Computed values

tetragonal CuSb2Xe4F20 in I-4, No. 82 by r2SCAN+rVV10 → one-dimensional r.m.s. amplitude of vibration of copper atoms at 298 K 0.132 Å, one-dimensional r.m.s. amplitude of vibration of antimony atoms at 298 K 0.163 Å, one-dimensional r.m.s. amplitude of vibration of xenon atoms at 298 K 0.150 Å, one-dimensional r.m.s. amplitude of vibration of fluorine atoms at 298 K 0.220 Å
monoclinic CrTeSe4 in C2/m, No. 12 by r2SCAN+rVV10 → one-dimensional r.m.s. amplitude of vibration of chromium atoms at 298 K 0.093 Å, one-dimensional r.m.s. amplitude of vibration of tellurium atoms at 298 K 0.102 Å, one-dimensional r.m.s. amplitude of vibration of selenium atoms at 298 K 0.102 Å